First-principles data

| Formula | Space group | Case | Method | Density of states N(E) averaged over approximately EF ± 0.2 eV [states/eV per atom] | Highest spin moment of any atom [μ_B] | Maximum absolute m_orb over all atomic sites [μ_B] |
|---|---|---|---|---|---|---|
| intermetallic MnRh2Ga | No. 225 | under uniaxial strain of +1.5% in the [001] direction | LDA+SOC | 0.624 | 3.293 | 0.037 |